{"compound": "RbCeTeCl2", "space_group": "Cmcm", "method": "r2SCAN+rVV10", "electron effective mass [m_e]": 0.59}
{"compound": "C8H9NOS", "space_group": "P-1", "method": "r2SCAN+rVV10", "electron effective mass [m_e]": 6.40}